First-principles data

PBEsol run on In4SeS3 [Pm], Bi substituting for S (site 1 of 3), 1 in 12 finished: substitutional energy = 2.38 eV
r2SCAN run on GaSb [P3m1], Ge substituting for Ga, 1 in 18 (remark: doubtful) finished: substitutional energy = 1.11 eV
r2SCAN run on rocksalt RbH, Rb-site K, 1 in every 27 substituted (remark: doubtful) finished: substitutional energy = -0.02 eV
PBE+D3(BJ) run on triclinic Sb2STe2 [#1], Bi incorporated on the Sb sublattice (BiSb) (site 4 of 6), 1 out of 12 finished: substitutional energy = -0.21 eV
SevenNet-l3i5 (machine-learned potential) run on cubic Ge7C [#215], B incorporated on the C sublattice (BC), 1 out of 4 finished: substitutional energy = -1.25 eV
PBE run on HfWO5 [Pmma], Ta substituting for W, 1 in 4 (remark: doubtful: it includes the strain energy of another functional's geometry) finished: substitutional energy = -1.20 eV
PBE+D3(BJ) run on rhombohedral BiSbSTe2 [#160], P incorporated on the S sublattice (PS), 1 out of 7 finished: substitutional energy = 1.54 eV
PBEsol run on trigonal In6P3As2Sb [#156], Sn incorporated on the As sublattice (SnAs) (site 2 of 2), 1 out of 6 (remark: doubtful) finished: substitutional energy = 1.25 eV
PET-OMat-S (machine-learned potential) run on Ti2Se3Te [P3m1], As substituting for Se (site 3 of 3), 1 in 12 (remark: doubtful: it includes the strain energy of another functional's geometry) finished: substitutional energy = 1.09 eV
r2SCAN run on orthorhombic ordered Hf0.25Ti1.75N [#38], P incorporated on the N sublattice (PN) (site 1 of 3), 1 out of 8 finished: substitutional energy = 2.54 eV
PBEsol run on monoclinic LuScTa2O8 [#3], W incorporated on the Ta sublattice (WTa) (site 1 of 2), 1 out of 4 finished: substitutional energy = 3.66 eV
LAK run on Pb3S2Te [P-3m1], As substituting for Te, 1 in 4 (remark: doubtful: it includes the strain energy of another functional's geometry) finished: substitutional energy = 1.72 eV
SevenNet-0+D3(BJ) (machine-learned potential) run on rhombohedral InGaZnO4 [#160], P incorporated on the O sublattice (PO) (next to 1 Ga and 3 In), 1 out of 16 finished: substitutional energy = 5.50 eV
MACE-MPA-0 (machine-learned potential) run on rhombohedral ZrSiC2 [#160], Al incorporated on the Si sublattice (AlSi), 1 out of 7 finished: substitutional energy = -0.05 eV
r2SCAN run on orthorhombic AlB2P3 [#36], Ge incorporated on the Al sublattice (GeAl), 1 out of 12 (remark: doubtful: it includes the strain energy of another functional's geometry) finished: substitutional energy = 1.90 eV
r2SCAN run on Mg2Zn2SSe3 [P3m1], P substituting for S, 1 in 4 finished: substitutional energy = 3.39 eV
PBE run on orthorhombic ordered In0.5Ga0.5As [#38], Zn incorporated on the Ga sublattice (ZnGa) (site 1 of 2), 1 out of 8 finished: substitutional energy = 0.66 eV
PBEsol run on TaNbAl6 [C2/m], Fe substituting for Al (next to 8 Al, 2 Nb and 2 Ta), 1 in 18 finished: substitutional energy = 1.21 eV
PBE run on tetragonal ZrTi2N3 [#139], Sn incorporated on the Ti sublattice (SnTi), 1 out of 10 finished: substitutional energy = 6.11 eV
PBE run on cubic Cu3TaSe4 [#215], Te incorporated on the Se sublattice (TeSe), 1 out of 16 (remark: doubtful: it includes the strain energy of another functional's geometry) finished: substitutional energy = 0.52 eV
r2SCAN+D3(BJ) run on Bi2TeI [R-3m], P substituting for Te, 1 in 8 finished: substitutional energy = 0.99 eV
PBE run on rhombohedral Ga5AlAs6 [#146], S incorporated on the As sublattice (SAs) (site 3 of 4), 1 out of 12 finished: substitutional energy = 0.27 eV
SevenNet-l3i5 (machine-learned potential) run on YAuO2 [P63/mmc], H substituting for O, under -1.5% of biaxial strain in the (0001) plane, 1 in 16 finished: substitutional energy = 3.75 eV
PBEsol run on tetragonal SrHfO3 [#140], Bi incorporated on the Sr sublattice (BiSr), 1 out of 8 (remark: doubtful: it includes the strain energy of another functional's geometry) finished: substitutional energy = 6.29 eV
SevenNet-l3i5+D3(BJ) (machine-learned potential) run on tetragonal BP [#119], S incorporated on the P sublattice (SP), +1.6% (001) epitaxial strain, dopant fraction 1/16 finished: substitutional energy = -0.30 eV
PBE run on monoclinic Si6C5Ge [#8], S incorporated on the C sublattice (SC) (site 3 of 5), 1 out of 15 finished: substitutional energy = 1.17 eV
PW91 run on C [Ia-3], Sn substituting for C, 1 in 32 (remark: doubtful: it includes the strain energy of another functional's geometry) finished: substitutional energy = 10.21 eV
MACE-MPA-0 (machine-learned potential) run on Ga2AlN2As [P3m1], O substituting for N (next to 4 Ga), 1 in 8 finished: substitutional energy = -1.95 eV
r2SCAN+rVV10 run on hexagonal ordered Ge1.5Si1.5N4 [#174], Sb incorporated on the Ge sublattice (SbGe), 1 out of 6 (remark: doubtful: it includes the strain energy of another functional's geometry) finished: substitutional energy = 4.16 eV
PBE+D4 run on fcc In, substitutional Ag atom (AgIn), 1 out of 27 (remark: doubtful: it includes the strain energy of another functional's geometry) finished: substitutional energy = 0.27 eV
MACE-MPA-0 (machine-learned potential) run on CaCdF4 [R-3m], Al substituting for Ca, 1 in 4 finished: substitutional energy = 2.19 eV
SevenNet-l3i5 (machine-learned potential) run on trigonal ordered Sn0.125Si0.375Ge0.5 [#156], Bi incorporated on the Ge sublattice (BiGe) (site 3 of 4), 1 out of 16 finished: substitutional energy = 0.82 eV